We ran rev-vdW-DF2 on Ni(CH3C(O)CHC(CH2)O)(acac) adsorbed on Ni/Si-terminated NiSi(010) (axes b < a < c) (acac: acetylacetonate) and found that its net Bader charge on the adsorbate is -2.07 e, its work function change on adsorption (one adsorbate per 1.73 nm²) is -1.16 eV and its highest harmonic wavenumber of the adsorbate is 3097 cm-1. We ran rev-vdW-DF2 on Ru(C2H4)Cl3/RuAl(110) with mixed Al/Ru termination and found that its net Bader charge on the adsorbate is -1.48 e, its work function change on adsorption (one adsorbate per 1.01 nm²) is 0.00 eV and its highest harmonic wavenumber of the adsorbate is 3060 cm-1. When adsorbed CHOH on Mo(321) with preadsorbed CO at 9.0 per nm² (lateral cell area: 1.11 nm²) is calculated with rev-vdW-DF2 (remark: the layer rearranges into a higher form than its reference, and a lower one may exist; the layer has a lower arrangement that the search missed; the search may have missed a lower arrangement of the layer), the net Bader charge on the adsorbate is -0.62 e, the work function change on adsorption is -0.53 eV and the highest harmonic wavenumber of the adsorbate is 3481 cm-1. We ran r2SCAN+rVV10 on N2 adsorbed on OH/H2O-terminated GaN(0001), 3 OH and 1 H2O per 4 top Ga atoms (molecular adsorption, coverage 0.95 nm⁻²) (remark: the slab has an unscreened polarization field; the surface is metastable, as it has a lower form) and found that its net Bader charge on the adsorbate is 0.00 e and its vacuum level shift on adsorption is -0.01 eV. We ran rev-vdW-DF2 on CH3CHCHC adsorbed on the Si-terminated (10-11) surface of hexagonal MoSi2 and found that its net Bader charge on the adsorbate is -1.97 e, its work function change on adsorption (one adsorbate per 1.07 nm²) is -0.61 eV and its highest harmonic wavenumber of the adsorbate is 3018 cm-1. When MoF5 adsorbed on Si-terminated Mo3Si(110) precovered with 14.8 F per nm² (lateral cell area: 1.35 nm²) is calculated with rev-vdW-DF2 (remark: the surface itself rearranges; an adsorbed state may be short-lived; the layer has a lower arrangement that the search missed; may include a further rebuilding of the surface), the net Bader charge on the adsorbate is -0.25 e, the work function change on adsorption is -0.02 eV and the highest harmonic wavenumber of the adsorbate is 694 cm-1. We ran r2SCAN+rVV10 on NO adsorbed on Cl-terminated Si(111), with one Cl on each top Si atom (molecular adsorption, coverage 0.87 nm⁻²) (remark: the gap nearly closes, so it's sensitive to the cell and method; at best metastable, as a reacted form is lower in r2SCAN+rVV10) and found that its net Bader charge on the adsorbate is 0.00 e, its vacuum level shift on adsorption is -0.02 eV and its magnitude of the adsorbate's Hirshfeld spin moment is 0.98 μB. When PtF adsorbed on Pt(111) is calculated with rev-vdW-DF2, the net Bader charge on the adsorbate is -0.15 e, the work function change on adsorption (one adsorbate per 1.29 nm²) is 0.47 eV and the highest harmonic wavenumber of the adsorbate is 581 cm-1. We ran rev-vdW-DF2 on atomic Cl adsorbed on Ru/Si-terminated CsCl-type RuSi(110) precovered with 12.3 O per nm² (0.97 nm² cell) (remark: the surface itself rearranges; the layer rearranges into a higher form than its reference, and a lower one may exist; an adsorbed state may be short-lived; the layer has a lower arrangement that the search missed; the search may have missed a lower arrangement of the layer; may include a further rebuilding of the surface) and found that its net Bader charge on the adsorbate is -0.71 e, its work function change on adsorption is 0.23 eV and its highest harmonic wavenumber of the adsorbate is 352 cm-1. We ran rev-vdW-DF2 on Hf(HCl)Cp(NH) adsorbed on Hf/N-terminated HfN(100) (remark: some starts fell apart, so it may be short-lived) and found that its net Bader charge on the adsorbate is -0.57 e, its work function change on adsorption (one adsorbate per 1.03 nm²) is 0.10 eV and its highest harmonic wavenumber of the adsorbate is 3383 cm-1. When adsorbed OH on Rh(211) with preadsorbed CO at 9.4 per nm² (lateral cell area: 1.07 nm²) is calculated with rev-vdW-DF2, the net Bader charge on the adsorbate is -0.35 e, the work function change on adsorption is -0.06 eV and the highest harmonic wavenumber of the adsorbate is 3517 cm-1. We ran rev-vdW-DF2 on CH3O on F/Ir(211) at an F precoverage of 12.8 atoms/nm² (lateral cell area: 1.09 nm²) (remark: the layer rearranges into a higher form than its reference, and a lower one may exist) and found that its net Bader charge on the adsorbate is -0.18 e, its work function change on adsorption is -0.66 eV and its highest harmonic wavenumber of the adsorbate is 3051 cm-1.